Calculations on CCHC(C)CHCCHC* → CHCCHC(C)CHC* + C* on Ru(10-11) with harmonic transition-state theory on RPBE//rev-vdW-DF2 yield a log10 of the forward rate constant in s⁻¹ (200 °C) of 0.1, a log10 of the forward rate constant in s⁻¹ (300 °C) of 2.4, a log10 of the forward rate constant in s⁻¹ (400 °C) of 4.1 and a log10 of the backward rate constant in s⁻¹ (300 °C, per site at unit coverages) of 0.5.

Calculations on H2O* + O* → 2 OH* on the Rh(211) surface with harmonic transition-state theory on RPBE//rev-vdW-DF2 (remark: the barrier may be too low, as DFT didn't follow the whole path; a lower minimum lies just before the saddle) yield a log10 of the forward rate constant in s⁻¹ (200 °C, per site at unit coverages) of 9.5, a log10 of the forward rate constant in s⁻¹ (300 °C, per site at unit coverages) of 9.7 and a log10 of the forward rate constant in s⁻¹ (400 °C, per site at unit coverages) of 9.9.

Calculations on the reaction Mo(CH2CHCH2)Cp(CO)* → Mo(CH2CHCH2)(Cp)* + CO* on Mo(321) with harmonic transition-state theory on RPBE//rev-vdW-DF2 (remark: the barrier may be too low, as DFT didn't follow the whole path) yield a log10 of the forward rate constant in s⁻¹ (200 °C) of 6.2, a log10 of the forward rate constant in s⁻¹ (300 °C) of 7.4, a log10 of the forward rate constant in s⁻¹ (400 °C) of 8.3 and a log10 of the backward rate constant in s⁻¹ (300 °C, per site at unit coverages) of 7.7.

With harmonic transition-state theory on rev-vdW-DF2, we obtain for the reaction cyclo[CCH(O)CHCH2CHCH]* → cyclo[CCH(O)CHCHCHCH]* + H* on Ir(211) (remark: this method missed its lab check on barriers) a log10 of the forward rate constant in s⁻¹ (200 °C) of 8.3, a log10 of the forward rate constant in s⁻¹ (300 °C) of 9.3, a log10 of the forward rate constant in s⁻¹ (400 °C) of 9.9 and a log10 of the backward rate constant in s⁻¹ (300 °C, per site at unit coverages) of 4.2.